Q: What does r2SCAN+rVV10 give for I-4 Ti3Ge(110) on R-3m PtCoO2(0001)?
A: The ideal work of separation is 6.34 J/m^2, the shortest film–substrate distance is 2.48 Å and the ΔΦ (Ti3Ge relative to PtCoO2) is -1.71 eV.

Q: What does HSE06+SOC give for GaAs0.875Sb0.125/AlAs0.9375Sb0.0625 on InP(001)?
A: The conduction band step from GaAs0.875Sb0.125 to AlAs0.9375Sb0.0625 is 0.403 eV, the valence band step from AlAs0.9375Sb0.0625 to GaAs0.875Sb0.125 is 0.587 eV, the calculated band gap of GaAs0.875Sb0.125 is 0.569 eV and the calculated band gap of AlAs0.9375Sb0.0625 is 1.559 eV.

Q: What does r2SCAN give for largely disordered LuNi on amorphous Al2O3 (remark: a learned potential made the glass)?
A: The work function of the separated electrode is 3.029 eV and the unrelaxed work of adhesion is 4.491 J/m^2.

Q: What does r2SCAN give for HfPt3 on 4H-SiC(0001)?
A: The interface energy is 1.47 J/m^2.